First-principles data

With r2SCAN+rVV10, we obtain for the reaction O-SiCl3* + H2O → O-SiCl2(OH)* + HCl (co-reactant's ligand exchange; following O-H* + SiCl4 → O-SiCl3* + HCl; the grafted Si is bonded to one O of the surface) on amorphous InGaZnO4 with 6.9 OH groups per square nanometer (cell cross-section 1.16 nm² parallel to the surface) (remark: not checked against measurements; one patch of a glass that a learned potential made) an adsorption energy before reaction (negative if bound) of -0.81 eV, a reaction energy from separated reactants to separated products of -0.22 eV, a reaction energy at the most stable site found, from separated reactants to separated products of -0.50 eV, an E(adsorbed products) − E(separated reactants), before desorption of -0.58 eV and a desorption energy of the gas-phase product of 0.36 eV.
With binary-encounter-Bethe (BEB) theory on G0W0 levels//ωB97X-D3(BJ), we obtain for gaseous NbFCl2 (name: dichlorofluoroniobium) (remark: not checked against measurements) a Maxwell-averaged electron ionisation rate coefficient ⟨σv⟩ at T_e = 2 eV of 3.7e-16 m³/s, a Maxwell-averaged electron ionisation rate coefficient ⟨σv⟩ at T_e = 3 eV of 2.9e-15 m³/s, a Maxwell-averaged electron ionisation rate coefficient ⟨σv⟩ at T_e = 5 eV of 1.8e-14 m³/s and a Maxwell-averaged electron ionisation rate coefficient ⟨σv⟩ at T_e = 10 eV of 9.2e-14 m³/s.
With HISS, we obtain for the chlorine-on-oxygen substitutional defect in amorphous indium-gallium-zinc oxide (In:Ga:Zn molar ratio of 3:2:1) (at the oxygen site bound to gallium at 1.88 and 1.89 Å and to indium at 2.25 and 2.29 Å prior to defect formation) (remark: a learned potential made the glass; not checked against measurements; one site in one model; includes a lasting rearrangement of the glass) an incorporation energy of ½Cl2 into the O vacancy (initial charge 0, final charge +1, Fermi energy at the CBM, negative if exothermic) of -1.70 eV and an incorporation energy of ½Cl2 into the O vacancy (initial charge +2, final charge +1, Fermi energy at the CBM, negative if exothermic) of -2.91 eV.
Calculations on the V_O defect in rutile TiO2 (total magnetization (μB): 1 for q = +1, 2 for q = 0) with HISS (remark: depends on the cell's size) yield a mass-weighted structural difference ΔQ = (Σ m_i ΔR_i²)^½ between charge states +1 and 0 of 1.40 amu^½ Å and a largest atom displacement on changing charge state, +1/0 of 0.12 Å.
Calculations on the Co_Mg defect in ordered Mg0.75Cd0.25Te (space group P-43m) (alloy with an ordered atomic arrangement) with r2SCAN+rVV10 with HSE06 band edges (remark: spin-orbit coupling matters here, and is left out; less sure for a partly filled d or f shell; the host's gap may be too narrow; this method missed its lab check) yield an acceptor level (0/1-) above E_v of 2.15 eV and an acceptor level (0/1-) below E_c of 0.60 eV.
Calculations on the Ge_Zn defect in ZnTe (space group F-43m) (total magnetization (μB): 0 for q = +2, 1 for q = +1) with HISS + one-dimensional multiphonon theory with HSE06 coupling (remark: other routes probably dominate; depends on where the coupling is taken; such values missed their lab check badly, and real capture can be far faster) yield a σ_p (direct multiphonon, 300 K, q = +1) of 8.6e-21 cm².
Calculations on an O atom (neighbours Ga at 1.86 Å (which has 4 O), In at 2.14 Å (6 O), In at 2.32 Å (6 O), In at 2.39 Å (6 O)) in amorphous indium-gallium oxide (3:1 In:Ga) (no defects, quench #7) with r²SCAN (remark: not checked against measurements; a learned potential made the glass) yield an initial-state O 1s binding energy relative to the average for oxygen in the defect-free film of -0.03 eV.
Calculations on the reaction Ni(iPr-dad)2* → Ni(iPr-dad)* + iPr-dad* on Al-terminated NiAl(100) (iPr-dad: 1,4-diisopropyl-1,4-diazabutadiene) with RPBE//rev-vdW-DF2 (remark: this method puts whole depositions too far uphill) yield an energy of reaction with all species adsorbed separately of -4.47 eV.